First-principles data

1. α-cristobalite SiO2(101) with 4.9 single silanols per nm², reaction Ru(chd)(CO)3 → Ru(chd)(CO)2* + CO (neutral ligand's displacement; chd = 1,3-cyclohexadiene), 1.63 nm² cell: r2SCAN+rVV10 transition-state Bader charge of the reacting O atom -1.43 e, transition-state Bader charge of the reacting Ru atom 0.84 e, transition-state Bader charge of the reacting C atom 1.14 e
2. amorphous Al₂O₃ with 7.2 OH/nm², reaction [CH3O3S]* + Mo(CO)6 → [CH3O3S]Mo(CO)5* + CO at a full inhibitor layer of methanesulfonic acid (bound by MeSO3H + OH* → CH3SO3* + H2O; 3.6 per nm²), less one molecule per cell,, supercell area of 1.11 nm²: r2SCAN+rVV10 (remark: one patch of a glass that a learned potential made; the slab has a lower form) transition-state Bader charge of the reacting O atom -1.41 e, transition-state Bader charge of the reacting Mo atom 1.46 e, transition-state Bader charge of the reacting C atom 1.17 e
3. amorphous HfO₂ with 6.7 OH/nm², reaction Hf(NMe2)4 → HfC8H24N4(H)* (in which the surface's O-H bond parts, with what it took from the surface in brackets; Hf(NMe2)4 = tetrakis(dimethylamido)hafnium) at a full inhibitor layer of butylphosphonic acid (bound by BuPO3H2 + OH* → PC4H10O3* + H2O; 3.3 per nm²), supercell area of 1.19 nm²: r2SCAN+rVV10 (remark: an unconfirmed saddle; one patch of a glass that a learned potential made) transition-state Bader charge of the reacting O atom -1.28 e, transition-state Bader charge of the reacting H atom 0.57 e, transition-state Bader charge of the reacting N atom -1.18 e